Simulation summary

r2SCAN run on Cu1 K1 Te1(112̄0) surface (P6₃/mmc) finished: surface energy = 0.4 J/m2
r²SCAN+rVV10 run on In3Se4 (Fd-3m), (100) surface finished: surface energy = 0.3 J/m2